Simulation summary

When Gd2LuMg2Si3O11N in I-4 is calculated with HSE, the calculated band gap is 3.79 eV.